formula  system  functional  remark  log10(r_net / s⁻¹) per site at 150 °C, competing reactions neglected  log10(r_net / s⁻¹) per site at 250 °C, competing reactions neglected  log10(r_net / s⁻¹) per site at 350 °C, competing reactions neglected
amorphous HfO2 with 6.7×10¹⁴ OH/cm²  reaction [C4H9S]* + HfCp(OMe)3 → OMe* + [C4H9S]Hf(C5H5)(OMe)2 (HfCp(OMe)3 = (cyclopentadienyl)trimethoxohafnium) at a full inhibitor layer of butanethiol (bound by BuSH + OH* → C4H9S* + H2O; 3.3 per nm²), less one molecule per cell,, 1.19 nm² periodic slab, gas held at 10 Pa  transition-state theory on optB88-vdW//r2SCAN+rVV10  not checked against measurements; no saddle was found; one patch of a glass that a learned potential made; the products lie above the transition state; with estimated vibrations  -13.2  -8.7  -6.7